Simulation summary

At the DFT (PBEsol) level, a neutral Ar interstitial in CsNa2Bi (R-3m) (32-atom cell, from the pure elements) shows a ΔEf of 0.5 eV.
At the DFT (PBEsol) level, a (10-10)-oriented surface of hexagonal Cu6La2P3 (#189) (slab thickness = 12.4 Å) shows an E_vac − EF of 2.8 eV.
According to B3LYP, a neutral S vacancy (site 1 of 3) in Zn2STe (Cm) (36-atom cell) has a computed largest spacing between adjacent energy levels near the Fermi level of 1.373 eV and a computed occupied-unoccupied gap of 1.373 eV. In the lab, undoped ZnS0.5Te0.5 (alloy) shows a band gap of 2.36 eV.
At the rVV10 level, HfTiS2Se2 (C2/m) shows a formation energy from the elements of -1.4 eV atom⁻¹.
According to r2SCAN meta-GGA, a (11-20)-oriented surface of rhombohedral CsHSe (#160) (slab thickness = 14.0 Å) has a computed band-gap energy of 3.1 eV.
At the DFT (PBEsol) level, a neutral vacant cobalt site (Va_{Co}) (next to 4 Ag, 4 Co and 4 Cu) in tetragonal Ag3Co3CuIr (#115) (32-atom supercell, referenced to the pure elements) shows a ΔEf of 0.5 eV.
According to r2SCAN meta-GGA, a (10-11) film of Zr3O2 (about 12 Å thick, with Ti for the outermost Zr) has an E_vac − EF of 2.9 eV.
At the HSE06 hybrid DFT level, Ga8PAs7 (R3) shows a computed occupied-unoccupied gap of 0.142 eV.
According to PBEsol+D3(BJ), silver replacing magnesium (Ag_{Mg}) in tetragonal Cd2HgMgS4 (#121) (substituted fraction x = 1/4) has a computed largest spacing between adjacent energy levels near the Fermi level of 0.722 eV and a computed occupied-unoccupied gap of 0.000 eV.
According to DFT (PBEsol), a neutral vacant titanium site (Va_{Ti}) (11-fold site) in trigonal As2AuTi6 (#157) (27-atom supercell, referenced to the pure elements) (remark: doubtful: a label or description may not fit the structure that was computed) has a ΔEf of 1.5 eV.
At the DFT (PBEsol) level, the (110) surface of Pd2AgSb (Fm-3m) (9.1 Å film) shows an E_surf of 0.9 J/m2.
At the MACE-MPA-0 (machine-learned potential) level, TiNi3Zn2 (P4/mmm) shows a lowest optical-branch frequency at the BZ center (negative for an imaginary mode) of 95.17 cm-1.